Calculated properties

Calculations on Pd9FeSc2 (space group P4/mmm, #123) with r2SCAN meta-GGA yield an E_form of -0.6 eV per atom. Calculations on BiNdRb2S4 (space group P2/m, #10) with r2SCAN+rVV10 yield an E_form of -1.5 eV per atom. With r2SCAN meta-GGA, we obtain for GaAgLa (space group Pmma, #51) an E_form of -0.5 eV per atom. With r2SCAN+U, we obtain for WVCrO6 (space group P-31c, #163) an E_form of -2.3 eV per atom. With r2SCAN+rVV10, we obtain for UKS3 (space group Pm-3m, #221) an E_form of -1.6 eV per atom. Calculations on Zr6PdSb2 (space group P-62m) with r2SCAN meta-GGA yield an E_form of -0.7 eV per atom. With r2SCAN+U, we obtain for CoYbO3 (space group Pnma, #62) an E_form of -2.4 eV per atom. Calculations on Ga2MgSc3 (space group P4/mmm, #123) with r2SCAN meta-GGA yield an E_form of -0.5 eV per atom. With r2SCAN meta-GGA, we obtain for Cu2PtLa (space group R3m, #160) an E_form of -0.5 eV per atom. With r2SCAN meta-GGA, we obtain for GaRh2As (space group P2_1/c, #14) an E_form of -0.6 eV per atom. Calculations on NbVC2 (space group R-3m) with r2SCAN meta-GGA yield an E_form of -0.5 eV per atom. Calculations on W3Al (space group Pm-3n) with r2SCAN meta-GGA yield an E_form of -0.1 eV per atom. With r2SCAN+rVV10, we obtain for C15H17Br2FeN2O3 (space group P-1, #2) an E_form of -0.2 eV per atom. Calculations on CdBa3Si2O8 (space group P-3m1, #164) with r2SCAN meta-GGA yield an E_form of -3.0 eV per atom. With r2SCAN meta-GGA, we obtain for ZnTiY2As2O2 (space group P-4m2, #115) an E_form of -2.1 eV per atom. With r2SCAN+rVV10, we obtain for ZrYSb2 (space group R-3m, #166) an E_form of -1.1 eV per atom. With r2SCAN+rVV10, we obtain for Ba8SbAs3Br4 (space group R-3m, #166) an E_form of -1.9 eV per atom. Calculations on Y2CoNiGa4 (space group Amm2) with r2SCAN meta-GGA yield an E_form of -0.6 eV per atom. With r2SCAN meta-GGA, we obtain for AgPt4Fe3 (space group P4/mmm, #123) an E_form of -0.3 eV per atom. Calculations on GaZn7Pt4 (space group P-1, #2) with r2SCAN meta-GGA yield an E_form of -0.4 eV per atom. With r2SCAN meta-GGA, we obtain for Zn2Zr3Mg (space group P4/mmm, #123) an E_form of -0.2 eV per atom. Calculations on cesium gadolinium sulfate (space group R32, #155) with r2SCAN meta-GGA yield an E_form of -2.2 eV per atom. Calculations on Co4Lu5Si14 (space group P2_1/c, #14) with r2SCAN meta-GGA yield an E_form of -0.6 eV per atom. Calculations on CaMnF6 (space group R-3) with r2SCAN+U yield an E_form of -3.2 eV per atom.